First-principles data

At the PBEsol on HSE06 geometries level, niobium incorporated on the silicon sublattice in beta-N4Si3 (charge 0, spin 1/2, about Cs symmetry, nucleus: Nb with 5 N at 1.94 to 2.76 Å, part of the defect and with the most spin) (remark: transition-metal guests' couplings missed their lab check; much of the isotropic part may be the PAW potential's error; the PAW potential put a test molecule's isotropic part far off; the orbital term is left out, and may be large) shows an A_iso(⁹³Nb) of -85.5 MHz. According to PBEsol on HSE06 geometries, niobium incorporated on the magnesium sublattice in MgO (charge +1, spin 1, about D4h symmetry, nucleus: Nb with 6 O at 2.11 to 2.18 Å, part of the defect and with the most spin) (remark: transition-metal guests' couplings missed their lab check; much of the isotropic part may be the PAW potential's error; the PAW potential put a test molecule's isotropic part far off; the orbital term is left out, and may be large) has an A_iso(⁹³Nb) of -149 MHz. At the DD-PBE0 on HSE06 geometries level, Nb on Hf's site next to a vacancy of O in monoclinic HfO2 [P21/c] (charge +2, spin 1/2, on the O site with 3 Hf at a mean 2.08 Å, about C1 symmetry, nucleus: Nb with 6 O at 1.92 to 2.24 Å, part of the defect and with the most spin) (remark: transition-metal guests' couplings missed their lab check; much of the isotropic part may be the PAW potential's error; the PAW potential put a test molecule's isotropic part far off; the orbital term is left out, and may be large) shows an A_iso(⁹³Nb) of 153 MHz. At the DD-PBE0 on HSE06 geometries level, Cl on O's site next to Nb on Zr's site in monoclinic ZrO2 [P21/c] (charge +1, spin 1/2, on the O site with 3 Zr at a mean 2.09 Å, about C1 symmetry, nucleus: Nb with 6 O at 2.03 to 2.20 Å and 1 Cl at 2.37 Å, part of the defect and with the most spin) (remark: transition-metal guests' couplings missed their lab check; much of the isotropic part may be the PAW potential's error; the PAW potential put a test molecule's isotropic part far off; the orbital term is left out, and may be large) shows an A_iso(⁹³Nb) of -233 MHz.